DFT results

Ba2CaPbTi4O12 (Fmm2) was studied in DFT (PBEsol), where its largest normal-mode wavenumber at the simulation cell's Brillouin-zone center equals 776.0 cm^-1.
Within DFT-LDA, BaAlInPo4 (I222) is found to have a largest normal-mode wavenumber at the simulation cell's Brillouin-zone center of 276.7 cm^-1.